Compound	Symmetry	Case	Theory	Result
WMoSe3Te	P3m1	-1.2% biaxial strain in the (0001) plane	PBE+D3(BJ)	average volume per atom 20.5 Å^3/atom
W2Re	Fmmm, no. 69	-	DFT (LDA)	DOS near E_F (about ±0.2 eV) 0.760 states/eV per atom; average Fermi velocity 6.760 10⁵ m/s
ordered Sn0.5Ge0.5S0.5Se0.5	R3m, no. 160	-	GW (G0W0 from PBE)	calculated band gap 0.45 eV
AlN (aluminium nitride)	-	-	PW91	hole effective mass (harmonic mean over directions) 0.687 m₀